Simulation summary

| crystal | symmetry | system | functional | result |
|---|---|---|---|---|
| potassium tin telluride K2Sn3Te5 | C2/m | - | PBEsol | formation energy -0.48 eV per atom |
| rubidium niobium chloride Rb2NbCl6 | Fm-3m | substitutional vanadium impurity at the Nb site, on 1 of 4 sublattice sites | SevenNet-l3i5 (machine-learned potential) | substitution energy -0.04 eV |
| cesium samarium sulfide CsSmS2 | R-3m | (11-20) surface plane, 6.2-Å-thick slab | PBEsol | mean distance to the nearest neighbour 2.878 Å; distance between the film's outermost nuclei 4.730 Å; shortest distance between two atoms 2.647 Å |
| ZrIrRhIn intermetallic | I-4m2 | substitutional Ni impurity at the Ir site, on 1 of 8 sublattice sites | HSE06 | substitution energy 1.08 eV |
| RbK2H2F | I4/mmm | - | r²SCAN | computed smallest direct gap 4.286 eV |
| TaRu | Cmmm | (010) surface, 10.1 Å film | HSE06 | density of states within about 0.2 eV of the Fermi level 0.492 states/eV per atom |
| WIr | P4/mmm | (110) surface, 9.7 Å film | HSE06 | computed band gap 0.00 eV |
| scandium hafnium nitride ScHf5N5 | P-1 | substitutional C impurity at the N site (site 2 of 3), on 1 of 15 sublattice sites | MS1 | density of states within about 0.4 eV of the Fermi level 0.305 states/eV per atom |